r2SCAN molecular dynamics gives one impact of a neutral 50 eV Kr atom on monoclinic HfO2(-111) after fluorination to a coverage of 18.3 F/nm² (θ = 0° from the surface normal, impact parameter b = 1.14 Å (F, height 1.0 Å) and 1.30 Å (Hf, depth 0.5 Å), T_slab = 0 K, depth = 0 at the topmost host atom, negative above) (remark: one trajectory, not a mean) a projectile kinetic energy at 1.2 fs of 50.02 eV, a projectile kinetic energy at 7.3 fs of 49.90 eV, a projectile kinetic energy at 13.4 fs of 48.61 eV, a projectile kinetic energy at 19.6 fs of 42.87 eV, a projectile kinetic energy at 26.4 fs of 34.88 eV and a projectile kinetic energy at 34.1 fs of 25.19 eV.

RPBE on rescaled PBEsol geometries gives the step along [-12-10] on the (10-10) surface of cobalt in P63/mmc, No. 194 ((20-21) vicinal slab, no reconstruction, step height 1 layer, terrace width 7.9 Å, short first interlayer spacing on the terrace, lowest-energy step-edge termination (PBEsol), minimum coordination number 8 at Co) (remark: the same calculation in r2SCAN+rVV10 missed its lab check) an E_step per period along the step of 269 meV and a formation energy per unit length of step edge of 107.1 meV/Å.

ωB97M-V/SMD//B3LYP-D4 gives the aqueous cleavage of the Ge-O bond of Ge(GeH3)3-OH (a cluster model of germanium) by HF2⁻ (3 further explicit waters, etchant at 1 mol/L, an alternative to the lowest path found, associative path) (remark: this method missed its lab check; rough, as a constrained structure stands in for a saddle) a Gibbs energy of activation at 25 °C taken as the largest increase from the reactants or any preceding minimum of 53.2 kJ/mol.

HSE06 hybrid DFT gives N vacancy close to the GaN(1-100)/Si3N4 interface (0.5 Å from interface 2 on the GaN side, at a site with 3 Ga and 1 Si nearest neighbours) (remark: one site in one model; one charge is only metastable; this method missed its lab check) an E(-1/-2) − EV, with EV of GaN of 4.22 eV, a conduction band minimum of GaN minus the (-1/-2) charge transition level of -1.01 eV, an ε(-1/-2) − E_VBM, a-Si3N4 of 3.20 eV, a CTL (-1/-2) depth below the a-Si3N4 CBM of 1.24 eV, an E(-1/-3) − EV, with EV of GaN of 4.14 eV and a conduction band minimum of GaN minus the (-1/-3) charge transition level of -0.93 eV.

ωB97M-V/SMD//B3LYP-D4 gives the second transition state in the aqueous cleavage of the Si-O bond of Si(CH3)(OH)2-OSiH3 (a cluster model of a low-k organosilicate) by acid hydrolysis with H3O⁺ (2 further explicit waters, etchant at 1 mol/L, associative path; at this point: Si-O breaks and H transfer) a Si-O Wiberg bond order (bond to the leaving group) of 0.22, a partial charge on the central Si from IAO population analysis of 1.81 e and a leaving O atom charge (IAO) of -0.83 e.

r2SCAN+rVV10 gives N2 adsorbed on α-cristobalite SiO2(101) with 4.9 F per nm² (coverage 0.61 per nm², intact) (remark: not checked against measurements) an electronic adsorption energy ΔE_ads, exothermic negative of -0.14 eV.

r2SCAN meta-GGA predicts that an O atom (bonded to 3 Ga; 3.51 Å from the defect) at interstitial H (charge +1; as a hydroxyl; nearest metals Ga at 2.4 Å, Zn at 2.5 Å, Zn at 2.6 Å, Ga at 2.8 Å and Ga at 3.1 Å) in amorphous oxide of Ga and Zn in the atomic ratio 2:1 (remark: such values missed their lab check; a learned potential made the glass) has an electric quadrupole coupling constant C_Q of the O-17 nucleus of 5.47 MHz and an asymmetry ηQ of the quadrupole coupling tensor of 0.42.

r2SCAN on HSE06 geometries predicts that a vanadium-on-Si substitution paired with a C-site vacancy in 4H-silicon carbide in P63mc, No. 186 (4H polytype, charge 0, spin 1/2, on the hexagonal site of C and the hexagonal site of Si, about Cs symmetry, nucleus: C with 3 Si at 1.86 to 1.89 Å and 1 V at 2.05 Å, 2.05 Å from the atom with the most spin) has a Voronoi spin population of the atom of -0.018 electrons.

r2SCAN+rVV10//rev-vdW-DF2 predicts that the reaction Al(C2H5)3* → Al(C2H5)2* + C2H5* on Al/Ni-terminated NiAl(110) precovered with 2.4 dmap per nm² (1.64 nm² cell, dmap: 1-dimethylamino-2-propoxide) (remark: the same calculation in rev-vdW-DF2 missed its lab check on clean surfaces' barriers; the layer has a lower arrangement that the search missed; the saddle has no imaginary mode on a rigid slab; any barrier to entering the layer is left out) has an ETS relative to the gas-phase reactant of 0.00 eV.

rev-vdW-DF2 predicts that the reaction 2 MoOCl4(g) + 4 NH3(g) → Mo2N(s) + 3/2 N2(g) + 8 HCl(g) + 2 H2O(g) (remark: this method missed its lab check, putting depositions too far uphill) has an electronic reaction energy ΔEr of 3.83 eV, a reaction free energy at 200 °C with each gas at 1 bar of -0.50 eV, a reaction free energy at 300 °C with each gas at 1 bar of -1.23 eV and a reaction free energy at 400 °C with each gas at 1 bar of -1.96 eV.

r2SCAN+rVV10//rev-vdW-DF2 gives the reaction Rh(chd)* → Rh(cyclo[CH2CHCHCHCHCH])* + H* on Rh(100) (chd: 1,3-cyclohexadiene) (remark: this method puts whole depositions too far uphill; a bond is so stretched that an adsorbate may be little more than its pieces) a reaction energy E_rxn, non-interacting separate adsorbates of -0.71 eV.

HSE06 on r2SCAN geometries predicts that an O atom (bonded to 2 In and 2 Ga; 3.33 Å from the defect) at an O vacancy holding one H (charge +1; as H on metal; the missing O was bonded to 4 In; nearest metals In at 2.1 Å, In at 2.1 Å, In at 2.4 Å, In at 2.5 Å and Ga at 3.4 Å) in amorphous oxide of In and Ga in the atomic ratio 2:1 (remark: such values missed their lab check; a learned potential made the glass) has an electric quadrupole coupling constant C_Q of the O-17 nucleus of 3.58 MHz.